Calculated properties

amorphous InGaZnO₄ quenched at 270 K/ps, In atom (bonded to 5 O; 2.80 Å from the defect) at interstitial H (charge -1; as H on metal; nearest metals In at 1.8 Å, In at 2.8 Å, Zn at 3.1 Å, Ga at 3.1 Å and Zn at 3.3 Å) by LAK on r²SCAN geometries (remark: such values missed their lab check, which had only other elements; a learned potential made the glass; usually not the lowest form at this charge) => ¹¹⁵In C_Q -311 MHz